Simulation summary

With r2SCAN meta-GGA, we obtain for Nb$_3$Fe$_8$Sn (P3m1) a bulk modulus B$_0$ of 158 GPa.
Calculations on Rh$_3$GaB (P6$_3$/mmc) with r2SCAN meta-GGA yield a mean atoms-in-molecules (AIM) basin volume for Rh of 15.4 Å3, a mean atoms-in-molecules (AIM) basin volume for Ga of 12.8 Å3 and a mean atoms-in-molecules (AIM) basin volume for B of 5.3 Å3.
Calculations on Ca$_3$IrGe$_3$ (Cmcm) with r2SCAN meta-GGA yield a DOS at E$_F$ of 0.42 per eV per atom.
With r2SCAN meta-GGA, we obtain for lithium tantalate (C2/m) a minimum tantalum–oxygen bond distance d$_{min}$ of 1.82 Å and a minimum lithium–oxygen bond distance d$_{min}$ of 1.85 Å.
Calculations on CaPtRhO$_6$ (P$\bar{3}$1c) with r2SCAN meta-GGA yield a V$_{zz}$(O) of -7.25 ×10²¹ V/m², a η$_Q$(O) of 0.95, a magnitude of the O quadrupole coupling constant of 4.49 MHz and a highest-frequency O NQR line of 1.20 MHz.
With r2SCAN meta-GGA, we obtain for Y$_2$ScZn$_2$ (P4/mbm) a mean net atomic charge of Y from Bader analysis of 1.46 e, a mean net atomic charge of Sc from Bader analysis of 0.90 e and a mean net atomic charge of Zn from Bader analysis of -1.91 e.
With r2SCAN meta-GGA, we obtain for WPtAu (P4/nmm) an elastic constant C$_{11}$ of 413 GPa, an elastic constant C$_{12}$ of 137 GPa, an elastic constant C$_{13}$ of 161 GPa, an elastic constant C$_{33}$ of 279 GPa, an elastic constant C$_{44}$ of 37.1 GPa and an elastic constant C$_{66}$ of 34.7 GPa.
With r2SCAN meta-GGA, we obtain for Li4P2O7 (P-1) an occupation n_3p per P atom of 1.1, a band center ε_3p − E$_{VBM}$ of occupied P states of -4.69 eV, an occupation n_2p per O atom of 5.1 and a band center ε_2p − E$_{VBM}$ of occupied O states of -2.36 eV.
With r2SCAN meta-GGA, we obtain for Fe$_2$Pt$_6$Au (C2/m) a worst-axis resistivity scaling figure of merit ρ$_0$ × λ of 17.1 ×10⁻¹⁶ Ω m² and a spin polarization of the current of 51 %.
Calculations on Fr$_2$KAl$_3$F$_{12}$ (R$\bar{3}$m) with r²SCAN shifted to the HSE06 gap yield a refractive index n (λ → ∞) of 1.45, a high-frequency relative permittivity of 2.12, a refractive index n (λ = 589 nm) of 1.46, a long-wavelength Δn of 0.003, a Δn at 589 nm of 0.003 and a ν$_d$ of 110.
With r2SCAN meta-GGA, we obtain for Rb4P2S6·6H2O (P21/c) an occupation n_2p per O atom of 5.0, a band center ε_2p − E$_{VBM}$ of occupied O states of -4.81 eV, an occupation n_3p per S atom of 4.7 and a band center ε_3p − E$_{VBM}$ of occupied S states of -1.45 eV.
With r²SCAN+U, we obtain for Ba4Cr2WMoO12 (R-3m) a mean atoms-in-molecules (AIM) basin volume for Ba of 20.4 Å3, a mean atoms-in-molecules (AIM) basin volume for Cr of 7.9 Å3, a mean atoms-in-molecules (AIM) basin volume for W of 8.5 Å3, a mean atoms-in-molecules (AIM) basin volume for Mo of 10.3 Å3 and a mean atoms-in-molecules (AIM) basin volume for O of 12.0 Å3.
Calculations on LaPd$_2$Cu$_3$ (P6/mmm) with r2SCAN meta-GGA yield a plasma energy ħω_p of 3.46 eV, a Fermi-surface rms average of v$_F$ of 5.77 ×10⁵ m/s, a ρλ of 25.8 ×10⁻¹⁶ Ω m², a minimum unscreened plasma frequency of 3.29 eV, a max. plasma freq. of 3.79 eV and a resistivity–mean free path product along the best axis of 23.2 ×10⁻¹⁶ Ω m².
Calculations on SrPdZn$_2$ (R$\bar{3}$m) with r2SCAN meta-GGA yield a bare intraband plasma frequency ħω_p of 5.55 eV, a lowest bare plasma energy over all polarisations of 3.07 eV, a lowest bulk plasmon energy of 7.03 eV, a plasmonic quality factor −ε$_1$/ε$_2$ at 633 nm of 1.4, an α$_s$ (opaque sample) of 33 % and a T$_{lum}$ (film thickness 10 nm) of 53 %.
With r²SCAN+U, we obtain for KCuScF$_6$ (C2) a depth of the other spin channel's band edge below the valence band maximum of 0.58 eV and an E$_{CBM}$(opposite spin) − E$_{CBM}$ of 2.91 eV.
Calculations on Sc$_3$(SeO$_3$)$_4$F (P6$_3$) with HSE06 hybrid DFT yield a computed lowest direct bandgap of 5.88 eV and a computed band gap with SOC of 5.79 eV.